Calculated properties

Ga adatom on free-standing O-doped 1H-MoS2 monolayer (one upper-face S replaced by O), adsorption site on approach from below by r2SCAN+rVV10 -> Bader charge of Ga 0.68 e, nearest-neighbour Ga–S distance 2.65 angstrom
beta-Ga2O3 (space group C2/m), Ge on Ga's site next to interstitial O, charge -1, on the Ga site with 4 O at 1.84 to 1.87 Å, atom: Ga with 5 O at 1.87 to 1.95 Å, 1.9 Å from the defect by DFT-r2SCAN -> ground-state Bader charge of Ga 1.95 e, Bader charge difference Δq of Ga (defective minus pristine crystal) 0.04 e
amorphous InGaZnO4 with 6.9 OH per nm², surface Ga atom (bonded to 4 O, and to N of the adsorbate; 2.3 Å below the adsorbate-free surface's top heavy atom) beside intact adsorbed aniline, coverage 0.86 per nm² by r2SCAN on r2SCAN+rVV10 geometries (remark: one small patch, and a learned potential made the glass; the surface is metastable, as it has a lower form) -> ground-state Bader charge of Ga 1.91 e, Bader charge on Ga in the core-hole state, including the charge of the hole 2.26 e
titanium disilicide (space group Fddd), Ga substitutional on Ti (Ga(Ti)) by DFT-r2SCAN -> Bader charge on Ga 0.24 e, local magnetic moment on Ga 0.0 μB, relaxation volume 3.5 Å³, shortest Ga-Si interatomic distance 2.63 angstrom, shortest Ga-Ti interatomic distance 3.18 angstrom
Ga_W in a-W2N, averaged over sites by DFT-r2SCAN (remark: a learned potential made the glass) -> Bader charge of Ga -0.08 e, QTAIM atomic volume of Ga 13.7 Å³, Ga magnetic moment 0.0 μB, distance from Ga to its nearest neighbor 2.45 angstrom
zinc-blende gallium arsenide (space group F-43m), pair made of a N substitutional on As and an O substitutional on As (N(As)–O(As)), net charge +1 e by DFT-r2SCAN -> Ga Bader charge (one atom, 1.8 Å from the defect center) 0.88 e, average net Bader charge of 2 gallium atoms at a distance of 2.9 Å from the defect centre 0.90 e, average net Bader charge of 2 gallium atoms at a distance of 3.0 Å from the defect centre 0.86 e, average net Bader charge of 2 arsenic atoms at a distance of 3.1 Å from the defect centre -0.67 e, As Bader charge (one atom, 3.5 Å from the defect center) -0.66 e, Ga Bader charge (one atom, 3.9 Å from the defect center) 0.91 e
wurtzite gallium nitride (space group P63mc), W substitutional on Ga (W(Ga)), charge +3, atom: Ga with 4 N at 1.91 to 2.08 Å, 3.3 Å from the defect by DFT-r2SCAN -> ground-state Bader charge of Ga 1.62 e, Bader charge difference Δq of Ga (defective minus pristine crystal) 0.01 e
added Ga atom in a-Si4O5N2, defect charge +3, energetically preferred site of each cell, arithmetic mean over cells by DFT-r2SCAN (remark: a learned potential made the glass) -> Bader charge of Ga 1.71 e, total magnetic moment 0 μB
zinc-blende gallium phosphide, P monovacancy (V(P)), net charge -1 e by DFT-r2SCAN (remark: the vacancy's electrons may be shared out unevenly) -> average net Bader charge of 4 gallium atoms at a distance of 2.0 Å from the defect centre 0.55 e, average net Bader charge of 4 phosphorus atoms at a distance of 3.6 Å from the defect centre -0.79 e, average net Bader charge of 8 phosphorus atoms at a distance of 3.9 Å from the defect centre -0.80 e, average net Bader charge of 4 gallium atoms at a distance of 4.6 Å from the defect centre 0.79 e
(2×2)-O_hcp/Ru(0001) at θ_O = 0.25, Ga atom (bonded to 3 C, and to O of the surface) of intact adsorbed GaMe3, surface coverage 0.99 nm⁻² by r2SCAN on r2SCAN+rVV10 geometries (remark: at best metastable, as a reacted form is lower) -> ground-state Bader charge of Ga 1.33 e, Bader charge on Ga in the core-hole state, including the charge of the hole 1.60 e, gain in QTAIM electron population of the adsorbate due to the core hole (exaggerates the charge transfer) 0.38
α-cristobalite SiO2(101) with 4.9 single silanols per nm², Ga atom (bonded to 3 C, and to O of the surface) of intact adsorbed GaEt3, coverage 0.61 per nm² by r2SCAN on r2SCAN+rVV10 geometries -> ground-state Bader charge of Ga 1.29 e, Bader charge on Ga in the core-hole state, including the charge of the hole 1.54 e, gain in QTAIM electron population of the adsorbate due to the core hole (exaggerates the charge transfer) 0.10
one Ga interstitial in porous carbon-doped oxide (SiCOH) with a methyl-to-Si ratio of 2/3, q = +1, mean over supercells by DFT-r2SCAN (remark: the glass is a bond-switching model) -> Q_Bader(Ga) at the saddle point of the migration path 0.85 e, total magnetisation at the diffusion saddle point 0 μB, first-neighbor distance of Ga at the saddle point for migration 2.25 angstrom, saddle-point strain energy of the amorphous network during migration 0.59 eV
bare Co(0001) surface, Ga atom (in C4H10Ga; bonded to 2 C, and to 3 Co of the surface) of reacted GaEt3 (split into C4H10Ga (on Co) and C2H5 (on Co)), surface coverage 1.19 nm⁻² by r2SCAN on r2SCAN+rVV10 geometries (remark: other products may be lower) -> ground-state Bader charge of Ga 0.79 e, Bader charge on Ga in the core-hole state, including the charge of the hole 0.71 e, gain in QTAIM electron population of the adsorbate due to the core hole (exaggerates the charge transfer) 1.00
silver (space group Fm-3m), Ga_Ag at the ISF on the (111) plane by r2SCAN (VASP) -> net atomic charge of Ga from Bader analysis, site nearest the fault plane 0.3 e, minimum Ga–Ag separation for the site nearest the fault plane 2.886 angstrom, Ga off-site displacement (site nearest the fault plane) 0.00 angstrom, net atomic charge of Ga from Bader analysis, far from the fault 0.3 e, distance from Ga to its nearest Ag neighbor in the bulk-like region far from the fault 2.888 angstrom, distance of the Ga atom from its ideal site in the bulk-like region far from the fault 0.00 angstrom
F/Si(100)-(2×1) (1 ML, one F per dimer atom), Ga atom (in C2H6Ga; bonded to 2 C, and to Si of the surface) of reacted GaMe3 (split into C2H6Ga (on Si) and CH3 (on Si)), surface coverage 0.85 nm⁻² by r2SCAN on r2SCAN+rVV10 geometries (remark: other products may be lower) -> ground-state Bader charge of Ga 1.07 e, Bader charge on Ga in the core-hole state, including the charge of the hole 1.10 e, gain in QTAIM electron population of the adsorbate due to the core hole (exaggerates the charge transfer) 0.59
tantalum disilicide (space group P6222), gallium on the tantalum sublattice at the (0001) stacking fault, R = 1/6[2-1-10] by DFT-r2SCAN -> net atomic charge of Ga from Bader analysis, site nearest the fault plane 0.24 e, shortest interatomic distance from Ga at the site adjacent to the fault plane (closest site) 2.524 angstrom, net atomic charge of Ga from Bader analysis, far from the fault 0.34 e, shortest interatomic distance to Ga at a site far from the fault 2.542 angstrom, relaxation volume Ω_rel in the bulk-like region distant from the fault 2.3 Å³